Computed values

We ran HSE06+D3 on a sheet of Te2As2S (space group R-3m) (layer count 3) and found that its calculated min. direct gap is 1.272 eV.